{"compound": "LaO6Sc2Y", "space_group": "P-3m1", "method": "LDA", "calculated band gap [eV]": 3.1}
{"compound": "Pb2O3", "space_group": "P21/c", "system": "+3.6% uniaxial strain along [100], other dimensions held", "method": "HSEsol", "calculated band gap [eV]": 1.9}
{"compound": "Hf3O8Zr", "space_group": "Amm2", "system": "uniaxial [001] strain of -2%", "method": "HSE06@PBE", "calculated band gap [eV]": 6.2}
{"compound": "rock-salt indium nitride", "system": "using the ScN cell parameters", "method": "SCAN", "calculated band gap [eV]": 1.1, "experiment": "unstrained InN (P63mc): band gap 0.67 eV"}